Within harmonic transition-state theory on optB88-vdW//rev-vdW-DF2, the reaction Ti(N(CH3)2)2Cl* → Ti(N(CH3)2)Cl* + N(CH3)2* on Si-terminated C49-TiSi2(021) (axes a < c < b) (remark: the same calculation in rev-vdW-DF2 missed its lab check on barriers) is found to have a log10 of the forward rate constant in s⁻¹ at 200 °C of 12.0, a log10 of the forward rate constant in s⁻¹ at 300 °C of 12.2, a log10 of the forward rate constant in s⁻¹ at 400 °C of 12.3 and a log10 kb (s⁻¹ per site, unit coverages) at 300 °C of 7.9. Within harmonic transition-state theory on RPBE//rev-vdW-DF2, the dissociation of star-shaped C4* into CCC* and C* on Mo(321) (star-C4: three bare carbon atoms around a fourth) is found to have a log10 of the forward rate constant in s⁻¹ at 200 °C of 11.4, a log10 of the forward rate constant in s⁻¹ at 300 °C of 11.7, a log10 of the forward rate constant in s⁻¹ at 400 °C of 12.0 and a log10 kb (s⁻¹ per site, unit coverages) at 300 °C of 0.2. Within harmonic transition-state theory on r2SCAN+rVV10//rev-vdW-DF2, RhCl(CO)2* dissociation to Rh(CO)2* + Cl* on the RhAl(110) surface exposing both Al and Rh (remark: the same calculation in rev-vdW-DF2 missed its lab check on barriers; it probably has a faster way to split; no saddle was found on the path) is found to have a log10 of the forward rate constant in s⁻¹ at 200 °C of 12.5, a log10 of the forward rate constant in s⁻¹ at 300 °C of 12.8, a log10 of the forward rate constant in s⁻¹ at 400 °C of 13.0, a log10 kb (s⁻¹ per site, unit coverages) at 300 °C of 5.6 and a common logarithm of the reaction probability per molecule striking the surface from the gas at 300 °C of 0.0. Within harmonic transition-state theory on r2SCAN+rVV10//rev-vdW-DF2, dissociation of adsorbed CH2OH into adsorbed CHOH and an adsorbed H atom on Si-terminated IrSi(011) (axes b < a < c) (remark: the same calculation in rev-vdW-DF2 missed its lab check on barriers) is found to have a log10 of the forward rate constant in s⁻¹ at 200 °C of 7.6, a log10 of the forward rate constant in s⁻¹ at 300 °C of 8.6, a log10 of the forward rate constant in s⁻¹ at 400 °C of 9.4 and a log10 kb (s⁻¹ per site, unit coverages) at 300 °C of 9.2. the reaction Ti(N(CH3)2)4* + H* → Ti(N(CH3)2)3* + HN(CH3)2* on Si-terminated TiSi(210) (axes b < c < a) was studied in harmonic transition-state theory on RPBE//rev-vdW-DF2, where its 200 °C forward rate constant per site at unit coverages, log10(k/s⁻¹) equals 8.0, its 300 °C forward rate constant per site at unit coverages, log10(k/s⁻¹) equals 8.9, its 400 °C forward rate constant per site at unit coverages, log10(k/s⁻¹) equals 9.6 and its log10 kb (s⁻¹ per site, unit coverages) at 300 °C equals -1.8. the reaction Ni(CH3N(CH3)CH2C(CH3)O)(dmap)* → Ni(dmap)* + CH3N(CH3)CH2C(CH3)O* on Ni(111) (dmap: 1-dimethylamino-2-propoxide) was studied in harmonic transition-state theory on rev-vdW-DF2 (remark: this method missed its lab check on barriers; no saddle was found on the path), where its log10 of the forward rate constant in s⁻¹ at 200 °C equals 9.7, its log10 of the forward rate constant in s⁻¹ at 300 °C equals 10.5, its log10 of the forward rate constant in s⁻¹ at 400 °C equals 11.1 and its log10 kb (s⁻¹ per site, unit coverages) at 300 °C equals 9.0. Within harmonic transition-state theory on optB88-vdW//rev-vdW-DF2, the reaction Al(C2H5)(Cp)* → Al(Cp)* + C2H5* on Al-terminated RuAl(100) (remark: the same calculation in rev-vdW-DF2 missed its lab check on barriers) is found to have a log10 of the forward rate constant in s⁻¹ at 200 °C of 7.3, a log10 of the forward rate constant in s⁻¹ at 300 °C of 8.6, a log10 of the forward rate constant in s⁻¹ at 400 °C of 9.5 and a log10 kb (s⁻¹ per site, unit coverages) at 300 °C of 10.0. Within harmonic transition-state theory on r2SCAN+rVV10//rev-vdW-DF2, the reaction CCHCCHC* → CHCCHC* + C* on Rh(111) (remark: the same calculation in rev-vdW-DF2 missed its lab check on barriers; the slab's lower magnetic state isn't used) is found to have a log10 of the forward rate constant in s⁻¹ at 200 °C of 1.1, a log10 of the forward rate constant in s⁻¹ at 300 °C of 3.2, a log10 of the forward rate constant in s⁻¹ at 400 °C of 4.7 and a log10 kb (s⁻¹ per site, unit coverages) at 300 °C of 0.9. Within harmonic transition-state theory on r2SCAN+rVV10//rev-vdW-DF2, AlFI2* → AlI2* + F* on the Al-terminated Al3Ti(110) surface (remark: the same calculation in rev-vdW-DF2 missed its lab check on barriers) is found to have a log10 of the forward rate constant in s⁻¹ at 200 °C of 6.5, a log10 of the forward rate constant in s⁻¹ at 300 °C of 7.7, a log10 of the forward rate constant in s⁻¹ at 400 °C of 8.5, a log10 kb (s⁻¹ per site, unit coverages) at 300 °C of 10.8 and a common logarithm of the reaction probability per molecule striking the surface from the gas at 300 °C of 0.0. Within harmonic transition-state theory on RPBE//rev-vdW-DF2, the reaction Ru(acac)2(CO)2* + O* → Ru(acac)(CO)2* + CH3C(O)2CHC(CH3)O* on Ru(0001) (acac: acetylacetonate) (remark: only an estimate, as no saddle converged) is found to have a 200 °C forward rate constant per site at unit coverages, log10(k/s⁻¹) of 5.0, a 300 °C forward rate constant per site at unit coverages, log10(k/s⁻¹) of 6.6, a 400 °C forward rate constant per site at unit coverages, log10(k/s⁻¹) of 7.6 and a log10 kb (s⁻¹ per site, unit coverages) at 300 °C of 8.4. Within harmonic transition-state theory on optB88-vdW//rev-vdW-DF2, the surface reaction Sc(C2H5)I2_ads → ScI2_ads + C2H5_ads at the Al/Sc-terminated (111) surface of Al3Sc (remark: the same calculation in rev-vdW-DF2 missed its lab check on barriers) is found to have a log10 of the forward rate constant in s⁻¹ at 200 °C of 6.6, a log10 of the forward rate constant in s⁻¹ at 300 °C of 7.7, a log10 of the forward rate constant in s⁻¹ at 400 °C of 8.5 and a log10 kb (s⁻¹ per site, unit coverages) at 300 °C of 10.4. Within harmonic transition-state theory on RPBE//rev-vdW-DF2, SiCl2F_ad → SiClF_ad + Cl_ad on δ-Ni2Si (100) (Ni-terminated, axes b < a < c) (remark: only an estimate, as no saddle converged) is found to have a log10 of the forward rate constant in s⁻¹ at 200 °C of 8.5, a log10 of the forward rate constant in s⁻¹ at 300 °C of 9.2, a log10 of the forward rate constant in s⁻¹ at 400 °C of 9.7 and a log10 kb (s⁻¹ per site, unit coverages) at 300 °C of 8.8. the reaction Al(C2H5)2(dmap)* → Al(C2H5)(dmap)* + C2H5* on Al-terminated θ-CuAl2(001) (dmap: 1-dimethylamino-2-propoxide) was studied in harmonic transition-state theory on optB88-vdW//rev-vdW-DF2 (remark: the same calculation in rev-vdW-DF2 missed its lab check on barriers; the barrier may be far too high, as the path may not begin at the reactant's lowest pose), where its log10 of the forward rate constant in s⁻¹ at 200 °C equals 2.2, its log10 of the forward rate constant in s⁻¹ at 300 °C equals 4.1, its log10 of the forward rate constant in s⁻¹ at 400 °C equals 5.4, its log10 kb (s⁻¹ per site, unit coverages) at 300 °C equals 2.0 and its common logarithm of the reaction probability per molecule striking the surface from the gas at 300 °C equals 0.0. MoH2* → MoH* + H* on the Si-terminated tetragonal MoSi2(112) surface was studied in harmonic transition-state theory on r2SCAN+rVV10//rev-vdW-DF2 (remark: the same calculation in rev-vdW-DF2 missed its lab check on barriers; the barrier may be too low, as DFT didn't follow the whole path), where its log10 of the forward rate constant in s⁻¹ at 200 °C equals 5.7, its log10 of the forward rate constant in s⁻¹ at 300 °C equals 7.0, its log10 of the forward rate constant in s⁻¹ at 400 °C equals 7.9 and its log10 kb (s⁻¹ per site, unit coverages) at 300 °C equals 6.4. the dissociation of adsorbed C2 into 2 C adatoms on Al/Ir-terminated IrAl(110) was studied in harmonic transition-state theory on RPBE//rev-vdW-DF2 (remark: the surface itself rearranges; only an estimate, as no saddle converged), where its log10 of the forward rate constant in s⁻¹ at 200 °C equals -13.2, its log10 of the forward rate constant in s⁻¹ at 300 °C equals -8.6, its log10 of the forward rate constant in s⁻¹ at 400 °C equals -5.3 and its log10 kb (s⁻¹ per site, unit coverages) at 300 °C equals 5.0. the loss of one Cl atom from adsorbed SiH3Cl to the Cu(111) surface, leaving SiH3* and Cl* was studied in harmonic transition-state theory on optB88-vdW//rev-vdW-DF2 (remark: the same calculation in rev-vdW-DF2 missed its lab check on barriers), where its log10 of the forward rate constant in s⁻¹ at 200 °C equals 9.0, its log10 of the forward rate constant in s⁻¹ at 300 °C equals 9.6, its log10 of the forward rate constant in s⁻¹ at 400 °C equals 10.1, its log10 kb (s⁻¹ per site, unit coverages) at 300 °C equals 4.5 and its common logarithm of the reaction probability per molecule striking the surface from the gas at 300 °C equals -4.1. N(CH3)2 transfer from adsorbed CpAl(N(CH3)2)2 to the Al/Co-terminated CoAl(110) surface to leave adsorbed CpAl(N(CH3)2) was studied in harmonic transition-state theory on RPBE//rev-vdW-DF2 (remark: the program warned about an electronic state), where its log10 of the forward rate constant in s⁻¹ at 200 °C equals 7.4, its log10 of the forward rate constant in s⁻¹ at 300 °C equals 8.4 and its log10 of the forward rate constant in s⁻¹ at 400 °C equals 9.2. Within harmonic transition-state theory on RPBE//rev-vdW-DF2, the reaction CH3NH* → CH2NH* + H* on Si-terminated NbSi2(10-12) is found to have a log10 of the forward rate constant in s⁻¹ at 200 °C of -1.4, a log10 of the forward rate constant in s⁻¹ at 300 °C of 1.1, a log10 of the forward rate constant in s⁻¹ at 400 °C of 2.8 and a log10 kb (s⁻¹ per site, unit coverages) at 300 °C of 6.2. Within harmonic transition-state theory on RPBE//rev-vdW-DF2, the reaction CH3CH2CH2C* → CH2CH2CH2C* + H* on Ir(111) is found to have a log10 of the forward rate constant in s⁻¹ at 200 °C of 1.6, a log10 of the forward rate constant in s⁻¹ at 300 °C of 3.4, a log10 of the forward rate constant in s⁻¹ at 400 °C of 4.7 and a log10 kb (s⁻¹ per site, unit coverages) at 300 °C of 7.2. Within harmonic transition-state theory on optB88-vdW//rev-vdW-DF2, the elementary step Mo(NH3)Br4* → Mo(NH2)Br4* + H* on β-Mo2N(001) (Mo/N termination) (remark: the same calculation in rev-vdW-DF2 missed its lab check on barriers) is found to have a log10 of the forward rate constant in s⁻¹ at 200 °C of 0.5, a log10 of the forward rate constant in s⁻¹ at 300 °C of 2.5, a log10 of the forward rate constant in s⁻¹ at 400 °C of 4.0 and a log10 kb (s⁻¹ per site, unit coverages) at 300 °C of 0.0. Within harmonic transition-state theory on rev-vdW-DF2, the reaction H2O* → OH* + H* on Si-terminated CoSi2(111) precovered with 5.4 SiCl per nm² (1.12 nm² cell) (remark: this method missed its lab check on clean surfaces' barriers) is found to have a log10 of the forward rate constant in s⁻¹ at 200 °C of 10.3, a log10 of the forward rate constant in s⁻¹ at 300 °C of 10.7, a log10 of the forward rate constant in s⁻¹ at 400 °C of 11.1 and a log10 kb (s⁻¹ per site, unit coverages) at 300 °C of 5.5. cyclo[C(CH2CH3)(SiI2)CHCHCHCH]* → EtCp* + SiI2* on Ni/Si-terminated NiSi(111) was studied in harmonic transition-state theory on RPBE//rev-vdW-DF2, where its log10 of the forward rate constant in s⁻¹ at 200 °C equals 9.0, its log10 of the forward rate constant in s⁻¹ at 300 °C equals 9.9 and its log10 of the forward rate constant in s⁻¹ at 400 °C equals 10.5. the loss of one H atom from adsorbed CH3CHCHC to the Co(0001) surface, leaving CH3CCHC* and H* was studied in harmonic transition-state theory on RPBE//rev-vdW-DF2, where its log10 of the forward rate constant in s⁻¹ at 200 °C equals 8.0, its log10 of the forward rate constant in s⁻¹ at 300 °C equals 9.0, its log10 of the forward rate constant in s⁻¹ at 400 °C equals 9.6 and its log10 kb (s⁻¹ per site, unit coverages) at 300 °C equals 8.8. the reaction cyclo[CH(SiH3)CHCHCHCH]* → (Cp)* + SiH3* on Sc/Si-terminated ScSi(010) (axes c < a < b) was studied in harmonic transition-state theory on r2SCAN+rVV10//rev-vdW-DF2 (remark: the same calculation in rev-vdW-DF2 missed its lab check on barriers; the program warned about an electronic state), where its log10 of the forward rate constant in s⁻¹ at 200 °C equals 8.7, its log10 of the forward rate constant in s⁻¹ at 300 °C equals 9.5 and its log10 of the forward rate constant in s⁻¹ at 400 °C equals 10.1. the reaction Ta((CH3)3CN)(N(CH3)2)3* → Ta((CH3)3CN)(N(CH3)2)2* + N(CH3)2* on Si-terminated TaSi2(10-12) was studied in harmonic transition-state theory on rev-vdW-DF2 (remark: this method missed its lab check on barriers), where its log10 of the forward rate constant in s⁻¹ at 200 °C equals 7.2, its log10 of the forward rate constant in s⁻¹ at 300 °C equals 8.2, its log10 of the forward rate constant in s⁻¹ at 400 °C equals 8.9, its log10 kb (s⁻¹ per site, unit coverages) at 300 °C equals -5.6 and its common logarithm of the reaction probability per molecule striking the surface from the gas at 300 °C equals 0.0. Within harmonic transition-state theory on RPBE//rev-vdW-DF2, the surface reaction Ti(HI)(NH)I3_ads → Ti(NH)I3_ads + HI_ads at the N/Ti-terminated (100) surface of TiN (remark: the barrier may be far too high, as the path may not begin at the reactant's lowest pose; only an estimate, as no saddle converged) is found to have a log10 of the forward rate constant in s⁻¹ at 200 °C of 3.3, a log10 of the forward rate constant in s⁻¹ at 300 °C of 4.8, a log10 of the forward rate constant in s⁻¹ at 400 °C of 5.9 and a log10 kb (s⁻¹ per site, unit coverages) at 300 °C of 4.4.